r2SCAN+rVV10 gives monoclinic WMo2Te6 (tungsten molybdenum telluride) (space group C2/m) a density of states within about 0.2 eV of the Fermi level of 0.547 states/eV per atom.

PBEsol gives orthorhombic TaCrIrNi intermetallic (space group Pmmm) (remark: without LO-TO splitting) a highest zone-center phonon frequency of 271 cm⁻¹.